First-principles data

When a single Ir adatom at a B-type step on Ir(111) with 50% Mg in the edge row, at every other site is calculated with r2SCAN+rVV10 (remark: the adatom is metastable, as it's lower once it enters or rearranges the surface; the added element's arrangement is assumed), the closest Ir contact distance at the base of the step is 2.46 Å, the QTAIM charge at the foot of the step is -0.35 e and the absolute value of the Hirshfeld magnetic moment at the step's foot is 0.12 μ_B.